DFT results

| formula | symmetry | case | theory | result | expt. |
|---|---|---|---|---|---|
| famatinite-type Cu3AsSe4 | - | +1% (110) biaxial strain | r²SCAN | density of states within about 0.2 eV of the Fermi level 0.276 states/eV per atom; energy relative to the unstrained cell 1.406 meV/atom; mean in-plane stress, positive in tension 1.104 GPa | - |
| HfTiSnS6 | R-3 | - | HSE06 | calculated smallest direct gap 1.584 eV | - |
| Cs2HgS2 | C2/m | - | mTASK | hole mass (harmonic mean over directions) 1.295 m_e | - |
| barium tetragermanate | P321 | -1.6% (11-20) biaxial strain | MACE-MPA-0 (machine-learned potential) | energy relative to the unstrained cell 3.598 meV/atom; mean in-plane stress, positive in tension -2.612 GPa | - |
| YZnGa | Imm2 | -2% uniaxial strain along [001] | PBEsol | volume 19.1 Å³/atom | - |
| LiBrF6 | R-3m | - | PBEsol | mean electron mass 2.62 m_e | - |
| AuAlSnSe4 | C2 | I-4 configuration | HSE06 | calculated band gap 1.33 eV | - |
| Ba2CdBi2 | Cmc2_1 | - | HSE06 | calculated band gap 0.48 eV | - |
| Sc2S3 | Fddd | +1.6% uniaxial strain along [001] | HSE06 | calculated smallest direct gap 2.007 eV; hole mass (harmonic mean over directions) 0.512 m_e; energy relative to the unstrained cell 1.844 meV/atom; uniaxial stress, positive in tension 1.722 GPa | unstrained Sc2S3 (Fddd): band gap 2.8 eV |
| ScHfLuTi5 | Amm2 | - | MACE-MPA-0 (machine-learned potential) | volume 19.7 Å³/atom | - |
| SrCoPdO6 | P-31m | - | HSE06 | net moment 0.11 μB/atom | - |
| tetragonal BIT | - | at 2.5 GPa | HSE06 | extinction coefficient at 589 nm 0.000 | - |